First-principles data

[LAK on r2SCAN geometries] amorphous indium-gallium oxide (1:5 In:Ga), O atom (bonded to 2 In and 1 Ga; to 1 In and 2 Ga without the defect; 2.95 Å from the defect) at an O vacancy (charge 0; the missing O was bonded to 1 In and 2 Ga; nearest metals Ga at 1.4 Å, In at 2.0 Å, Ga at 2.7 Å, Ga at 2.9 Å and Ga at 3.3 Å) (remark: such values missed their lab check; a learned potential made the glass): ¹⁷O NMR quadrupolar coupling parameter C_Q = 3.50 MHz
[HSE06 on r2SCAN geometries] amorphous indium-gallium oxide (1:1 In:Ga), O atom (bonded to 3 In and 1 Ga; 3.47 Å from the defect) at an O vacancy with one H 4.3 Å away (charge -1; as H on metal; the missing O was bonded to 1 In and 2 Ga; the metals nearest to the vacant site are Ga at 1.6 Å, Ga at 1.7 Å, In at 1.8 Å, Ga at 2.7 Å and Ga at 4.2 Å) (remark: such values missed their lab check; a learned potential made the glass; metals trap two of the electrons, and in HSE06 such forms are almost never as stable as charge +1): ¹⁷O NMR quadrupolar coupling parameter C_Q = -4.41 MHz
[HSE06 on r2SCAN geometries] amorphous indium-zinc oxide (1:2 In:Zn), O atom (bonded to 1 In and 3 Zn; to 2 In and 2 Zn without the defect; 2.67 Å from the defect) at an O vacancy holding two H (charge 0; as two H on metals; the missing O was bonded to 2 In and 1 Zn; nearest metals Zn at 1.8 Å, In at 1.9 Å, In at 2.4 Å, In at 3.1 Å and Zn at 3.6 Å) (remark: such values missed their lab check; a learned potential made the glass): ¹⁷O NMR quadrupolar coupling parameter C_Q = -2.83 MHz
[LAK on r2SCAN geometries] a-InGaZnO4 (low density, 5.24 g/cc), O atom (neighbours Zn at 1.95 Å (which has 4 O), Zn at 1.95 Å (4 O), In at 2.14 Å (6 O), In at 2.29 Å (4 O); 3.68 Å from the defect) at an O vacancy holding one H (charge -1; as H on metal; the missing O was bonded to 2 In and 1 Zn; nearest metals In at 1.5 Å, In at 1.8 Å, Zn at 2.1 Å, Ga at 3.3 Å and Zn at 3.5 Å) (remark: such values missed their lab check; a learned potential made the glass; it may ionize in a larger cell; metals trap two of the electrons, and in HSE06 such forms are almost never as stable as charge +1): ¹⁷O NMR quadrupolar coupling parameter C_Q = -1.80 MHz, quadrupolar asymmetry parameter ηQ = 0.51
[LAK on r2SCAN geometries] amorphous gallium-zinc oxide (2:1 Ga:Zn), O atom (bonded to 3 Ga at 1.85 to 2.10 Å), no defects, quench #5 (remark: such values missed their lab check; a learned potential made the glass): ¹⁷O NMR quadrupolar coupling parameter C_Q = 5.07 MHz
[LAK on r2SCAN geometries] amorphous In-Ga-Zn-O (In:Ga:Zn = 1:1:2), O atom (bonded to 1 In, 1 Ga and 1 Zn; to 1 In, 1 Ga and 2 Zn without the defect; 1.48 Å from the defect) at interstitial H (charge -1; as a hydroxyl; nearest metals Ga at 2.3 Å, Ga at 2.4 Å, In at 2.8 Å, In at 2.8 Å and Zn at 2.9 Å) (remark: such values missed their lab check; a learned potential made the glass; it may ionize in a larger cell; metals trap two of the electrons, and in HSE06 such forms are almost never as stable as charge +1; includes a lasting rearrangement of the glass): ¹⁷O NMR quadrupolar coupling parameter C_Q = -3.55 MHz
[LAK on r2SCAN geometries] amorphous indium-gallium oxide (2:1 In:Ga), O atom (bonded to 4 In; 3.95 Å from the defect) at an O vacancy (charge 0; the missing O was bonded to 2 In and 1 Ga; nearest metals Ga at 1.7 Å, In at 1.9 Å, In at 2.4 Å, In at 3.0 Å and Ga at 3.1 Å) (remark: such values missed their lab check; a learned potential made the glass): ¹⁷O NMR quadrupolar coupling parameter C_Q = -2.24 MHz
[HSE06 on r2SCAN geometries] amorphous gallium-zinc oxide (1:1 Ga:Zn), O atom (bonded to 2 Ga and 1 Zn; 3.69 Å from the defect) at an O vacancy (charge +2; the missing O was bonded to 2 Ga and 1 Zn; nearest metals Ga at 2.0 Å, Ga at 2.1 Å, Zn at 2.5 Å, Ga at 3.3 Å and Ga at 3.4 Å) (remark: such values missed their lab check; a learned potential made the glass): ¹⁷O NMR quadrupolar coupling parameter C_Q = 5.08 MHz